{"compound": "Ba2GaAl4Si3", "space_group": "P-4m2", "method": "r2SCAN", "unscreened plasma energy of free electrons [eV]": 5.03, "least unscreened plasma energy over polarisations [eV]": 1.52, "lowest plasmon [eV]": 12.60, "sunlight absorbed by an opaque piece [%]": 40, "daylight through a 10 nm film [%]": 19, "width of hyperbolic range [eV]": 0.21}
{"compound": "Al3Ca4Si", "space_group": "Pmm2", "method": "r2SCAN", "unscreened plasma energy of free electrons [eV]": 3.18, "least unscreened plasma energy over polarisations [eV]": 2.07, "lowest plasmon [eV]": 11.91, "plasmonic quality −ε1/ε2 at 633 nm": 0.23, "sunlight absorbed by an opaque piece [%]": 50, "daylight through a 10 nm film [%]": 36}
{"compound": "AuCu2GeS4", "space_group": "I-42m", "method": "r2SCAN", "unscreened plasma energy of free electrons [eV]": 2.56, "least unscreened plasma energy over polarisations [eV]": 2.36, "lowest plasmon [eV]": 18.48, "sunlight absorbed by an opaque piece [%]": 71, "daylight through a 10 nm film [%]": 64, "width of hyperbolic range [eV]": 0.00}
{"compound": "Ti3Ir2Zn", "space_group": "P4/mmm", "method": "r2SCAN", "unscreened plasma energy of free electrons [eV]": 4.69, "least unscreened plasma energy over polarisations [eV]": 3.09, "lowest plasmon [eV]": 13.76, "sunlight absorbed by an opaque piece [%]": 42, "daylight through a 10 nm film [%]": 27, "width of hyperbolic range [eV]": 0.00}
{"compound": "Al2PdZr", "space_group": "Pnma", "method": "r2SCAN", "unscreened plasma energy of free electrons [eV]": 1.64, "least unscreened plasma energy over polarisations [eV]": 1.36, "lowest plasmon [eV]": 16.71, "plasmonic quality −ε1/ε2 at 633 nm": 0.01, "sunlight absorbed by an opaque piece [%]": 43, "daylight through a 10 nm film [%]": 19}
{"compound": "Ca3Cu2Zn3", "space_group": "Cmcm", "method": "r2SCAN", "unscreened plasma energy of free electrons [eV]": 3.76, "least unscreened plasma energy over polarisations [eV]": 2.48, "lowest plasmon [eV]": 11.30, "plasmonic quality −ε1/ε2 at 633 nm": 0.90, "sunlight absorbed by an opaque piece [%]": 27, "daylight through a 10 nm film [%]": 34}
{"compound": "Sc2RhZn3", "space_group": "R-3m", "method": "r2SCAN", "unscreened plasma energy of free electrons [eV]": 4.60, "least unscreened plasma energy over polarisations [eV]": 4.24, "lowest plasmon [eV]": 13.59, "plasmonic quality −ε1/ε2 at 633 nm": 0.22, "sunlight absorbed by an opaque piece [%]": 39, "daylight through a 10 nm film [%]": 30}
{"compound": "ZnIr2Sc", "space_group": "P4/mmm", "method": "r2SCAN", "unscreened plasma energy of free electrons [eV]": 6.22, "least unscreened plasma energy over polarisations [eV]": 5.94, "lowest plasmon [eV]": 13.42, "sunlight absorbed by an opaque piece [%]": 43, "daylight through a 10 nm film [%]": 23, "width of hyperbolic range [eV]": 0.00}
{"compound": "BaCaCu2", "space_group": "Amm2", "method": "r2SCAN", "unscreened plasma energy of free electrons [eV]": 3.49, "least unscreened plasma energy over polarisations [eV]": 2.68, "lowest plasmon [eV]": 6.68, "plasmonic quality −ε1/ε2 at 633 nm": 0.91, "sunlight absorbed by an opaque piece [%]": 40, "daylight through a 10 nm film [%]": 46}
{"compound": "AlNb3C", "space_group": "Cmcm", "method": "r2SCAN", "unscreened plasma energy of free electrons [eV]": 3.40, "least unscreened plasma energy over polarisations [eV]": 2.26, "lowest plasmon [eV]": 20.01, "sunlight absorbed by an opaque piece [%]": 45, "daylight through a 10 nm film [%]": 22, "width of hyperbolic range [eV]": 0.00}
{"compound": "Ir2ZnGe", "space_group": "P4/mmm", "method": "r2SCAN", "unscreened plasma energy of free electrons [eV]": 4.94, "least unscreened plasma energy over polarisations [eV]": 4.49, "lowest plasmon [eV]": 19.99, "sunlight absorbed by an opaque piece [%]": 45, "daylight through a 10 nm film [%]": 26, "width of hyperbolic range [eV]": 0.00}
{"compound": "Ga4ZnAg3Ca2", "space_group": "P-4m2", "method": "r2SCAN", "unscreened plasma energy of free electrons [eV]": 6.23, "least unscreened plasma energy over polarisations [eV]": 5.52, "lowest plasmon [eV]": 11.55, "plasmonic quality −ε1/ε2 at 633 nm": 1.1, "sunlight absorbed by an opaque piece [%]": 26, "daylight through a 10 nm film [%]": 36}
{"compound": "PdNiTe4", "space_group": "P2/m", "method": "r2SCAN+rVV10", "unscreened plasma energy of free electrons [eV]": 4.74, "least unscreened plasma energy over polarisations [eV]": 4.38, "lowest plasmon [eV]": 18.15, "plasmonic quality −ε1/ε2 at 633 nm": 0.85, "sunlight absorbed by an opaque piece [%]": 29, "daylight through a 10 nm film [%]": 23}
{"compound": "BiZnPt", "space_group": "F-43m", "method": "r2SCAN", "unscreened plasma energy of free electrons [eV]": 6.20, "lowest plasmon [eV]": 13.79, "sunlight absorbed by an opaque piece [%]": 39, "daylight through a 10 nm film [%]": 23, "mean interband ε2 from 800 to 2500 nm": 21}
{"compound": "AlZn2Pt2RhZr3", "space_group": "Amm2", "method": "r2SCAN", "unscreened plasma energy of free electrons [eV]": 3.58, "least unscreened plasma energy over polarisations [eV]": 2.84, "lowest plasmon [eV]": 15.26, "sunlight absorbed by an opaque piece [%]": 44, "daylight through a 10 nm film [%]": 19, "width of hyperbolic range [eV]": 0.00}
{"compound": "gallium bismide", "space_group": "Fm-3m", "method": "r2SCAN+rVV10", "unscreened plasma energy of free electrons [eV]": 9.80, "lowest plasmon [eV]": 14.23, "plasmonic quality −ε1/ε2 at 633 nm": 2.4, "sunlight absorbed by an opaque piece [%]": 12, "daylight through a 10 nm film [%]": 15, "mean interband ε2 from 800 to 2500 nm": 45}